Simulation summary

compound  symmetry  method  remark  result
K2GeClBr3  Immm  AM05  -  hole mass (harmonic mean over directions) 0.159 m_e
As2CoO6  P-31m, #162  DFT (r2SCAN)  not the ground state  magnetic moment 0.33 μB/atom
HfTiS4  P2/m  CAM-B3LYP  -  calculated band gap 3.58 eV
Ge2Pb  C2/m, #12  DFT (r2SCAN)  -  density of states within about 0.4 eV of the Fermi level 0.254 states/eV per atom; highest zone-centre vibration of the computed cell 271.1 cm⁻¹